Calculated properties

| formula | case | theory | remark | classical capture barrier from the configuration-coordinate curves (electron capture at charge -2) [eV] | Marcus capture barrier (electron capture at charge -2) [eV] | Marcus capture barrier (hole capture at charge -3) [eV] |
|---|---|---|---|---|---|---|
| 4H-SiC | complex formed by a Be substitutional on Si and a Mg substitutional on Si, Si_k–Si_k site pair, M(q = -2) = 0 μ_B, M(q = -3) = 1 μ_B, with the q = -3 state metastable | DD-r2SCAN | the spin is unsure; the pair isn't bound at some charges; such barriers missed their lab check, and real ones can be far lower | 1.76 | 1.15 | 0.85 |